{"compound": "hydroxylated (101) face of α-cristobalite SiO2 with 4.9 OH nm⁻² present as single silanols", "system": "band of the O-H stretch of hydrogen-bonded OH bonded to Si (mixed with the O-H stretch of hydrogen-bonded OH bonded to Hf and Si; one mode per cell) at the reacting site after the step O-HfI3* + H2O → O-HfI2(OH)* + HI (earlier: HfI4 binds at O-H and loses I as HI), in-plane cell area of 1.6 nm²", "method": "r2SCAN+rVV10", "remark": "not checked against measurements; the product may have lower forms", "surface-normal component of the infrared intensity per cell [km/mol]": 150}